Re/Re(0001), single adatom at a B-type step; r2SCAN+rVV10; minimum Re distance at the step's foot 2.45 angstrom; Bader charge at the foot of the step -0.22 e; magnitude of the Hirshfeld spin moment at the step's foot 0.00 μ_B